Task: estimate the r2SCAN meta-GGA result for LiCuMg3Se4 in P-42m (no spin).
Answer: volume per atom 23.2 Å3/atom

Task: estimate the derived from diffusion Monte Carlo on cohesion (with LDA's fixed nodes) and from the RPA on formation and cohesion (on r2SCAN's orbitals) result for B3AsP2 in Imm2.
Answer: cohesive energy missed by the RPA 0.24 eV/atom

Q: What does r2SCAN+rVV10 give for PdCuP in P6̄2m?
A: The ΔEf is -0.19 eV/atom.

Task: estimate the HSE06 hybrid DFT result for GaAl₂V₃O₁₂ in I4̄.
Answer: net magnetic moment μ 0.00 Bohr magnetons per atom

Q: What does r2SCAN+rVV10 give for a (114) slab of HgCdGeSiP₄ in I4̄?
A: The surface energy σ is 0.91 J/m².

Q: What does r2SCAN meta-GGA give for Mn₄Rh₂PdPt in I4/mmm?
A: The ΔEf is -0.54 eV/atom.

Q: What does r2SCAN+rVV10 give for ZrF4 in C2/m (no spin)?
A: The ΔEf is -4.02 eV/atom.
Experimentally, ZrF4 (C2/c) has a formation enthalpy of -1912 kJ/mol.

Q: What does r2SCAN meta-GGA give for a (010) slab of Ge₃N₄ in Fddd?
A: The surface energy σ is 1.46 J/m².